{"formula": "Cu3AuSn", "sg": "P213", "xc": "r2SCAN", "electrons per atom (filled shells, Sn 5p)": 3.2, "band centre from the Fermi level (filled shells, Sn 5p) [eV]": -4.12}
{"formula": "C₆H₁₂N₂O₂S", "sg": "P1̄", "xc": "r2SCAN+rVV10", "electrons per atom (filled shells, C 2p)": 2.6, "band centre from the valence band top (filled shells, C 2p) [eV]": -5.31, "electrons per atom (filled shells, H 1s)": 0.6, "band centre from the valence band top (filled shells, H 1s) [eV]": -5.71, "electrons per atom (filled shells, O 2p)": 4.7, "band centre from the valence band top (filled shells, O 2p) [eV]": -4.31}